Simulation summary

formula, space group, functional, result
MnZr6Te2, No. 189, r2SCAN meta-GGA, L* 79; a* value 0.00; b* coordinate in CIELAB colour space 5; metric chroma C*ab 5
RuRhBa2O6, No. 12, r2SCAN meta-GGA, volume per atom 13.0 A^3/atom
Ca2CoTaO6, P21/m, r2SCAN+U, magnitude of the Co spin magnetic moment with spin-orbit coupling 2.98 μB
Sc3IrGa3Ge2, P-62m, r2SCAN meta-GGA, "plasma energy ħω_p 2.86 eV; root mean square (RMS) electron velocity on the Fermi surface 4.71 ×10⁵ m/s; ρ0λ product 29.3 ×10⁻¹⁶ Ω m²; ωp,min 2.75 eV; maximum plasma energy ħω_p 3.06 eV; ρλ along the most favorable axis 21.7 ×10⁻¹⁶ Ω m²"
RuNiLa2O6, No. 148, r2SCAN+U, mean atoms-in-molecules (AIM) charge on La 2.15 e; mean atoms-in-molecules (AIM) charge on Ni 1.34 e; mean atoms-in-molecules (AIM) charge on Ru 1.79 e; mean atoms-in-molecules (AIM) charge on O -1.24 e
MgAg9Al2, P4/mmm, r2SCAN meta-GGA, volume per atom 16.9 A^3/atom
α-P4S4, -, r2SCAN+rVV10, number of electrons in occupied 3p states per P atom 3.1; number of electrons in occupied 3p states per S atom 4.3; occupied S 3p band center relative to the valence band maximum -3.39 eV
Sn(SO4)2, C2/m, r2SCAN+rVV10, electron effective mass at 13° from the c axis 0.51 m₀; conduction-band effective mass 13° off the bc-plane normal 0.89 m₀; me*[010] 1.5 m₀
ZnIr, No. 12, r2SCAN meta-GGA, "plasma energy ħω_p 4.76 eV; root mean square (RMS) electron velocity on the Fermi surface 6.82 ×10⁵ m/s; ρ0λ product 15.9 ×10⁻¹⁶ Ω m²; ωp,min 3.14 eV; maximum plasma energy ħω_p 5.72 eV; ρλ along the most favorable axis 12.1 ×10⁻¹⁶ Ω m²"
Sc6Ge2TeS3, C2/m, r2SCAN meta-GGA, mean Bader atomic volume of scandium 11.3 Å³; mean Bader atomic volume of germanium 30.1 Å³; mean Bader atomic volume of tellurium 33.8 Å³; mean Bader atomic volume of sulfur 26.7 Å³
Hg2Na2PoO6, No. 12, HSE06 hybrid DFT, calculated electronic band gap 2.75 eV
C46H26Cl6, No. 2, r2SCAN+rVV10, effective mass of electrons 0.25 m₀
MnW2TaB4, No. 25, r2SCAN meta-GGA, "abs. cross section per particle volume (small sphere in water, 400–700 nm) 14 μm²/μm³; abs. cross section per particle volume (small sphere in water, 700–1350 nm) 4.6 μm²/μm³"
CaZn3C4O12, No. 155, r2SCAN meta-GGA, number of electrons in occupied 3d states per Zn atom 10; occupied Zn 3d band center relative to the valence band maximum -4.30 eV; number of electrons in occupied 2p states per C atom 1.4; occupied C 2p band center relative to the valence band maximum -6.59 eV; number of electrons in occupied 2p states per O atom 4.9; occupied O 2p band center relative to the valence band maximum -3.76 eV
Fe5Al3B2, P4/mbm, r2SCAN meta-GGA, d ln M/d ln V 1.89; bulk modulus B 154 GPa
CoCs3O2, No. 62, r2SCAN+rVV10, volume per atom 27.3 A^3/atom